DFT results

Fe₂MnO₄ (P3m1) by derived from the RPA on the spins' coupling (on r2SCAN+U's orbitals) -> RPA energy of the ferromagnetic state relative to the most stable antiparallel order 299 meV per magnetic atom
CaGe₂Bi₂ (P1̄) by r2SCAN -> calculated Eg 0.00 eV
BaBiAs2 (C2/m) by r2SCAN -> ΔHf -0.70 eV atom⁻¹
IrRh₄Zr(110) (F4̄3m) by r2SCAN (remark: perhaps lowered by a distortion) -> surface energy 1.57 J m-2
Be₂ZnSi₃N₆ (Cm) by a fit to the RPA's screening (on r2SCAN's bands) -> screening parameter 1.48 Å⁻¹
V₂CuSe₄ (Fd3̄m) by r2SCAN+rVV10 -> ΔHf -0.77 eV atom⁻¹
V₄Mn₃LaO₁₂ (Im3̄) by r2SCAN+U -> mean atomic volume 10.5 Å^3/atom
Mn2FeO3 (Ibam) by HSE06 -> mean atomic volume 13.3 Å^3/atom